Calculated properties

compound  system  functional  remark  ¹⁷O quadrupolar coupling constant C_Q [MHz]
underdense amorphous InGaZnO4 of density 4.75 g/cm³  O atom (bonded to 1 In and 2 Ga at 1.82 to 2.26 Å), defect-free, quenched sample 6  r2SCAN with semicore states  such values missed their lab check; a learned potential made the glass  5.55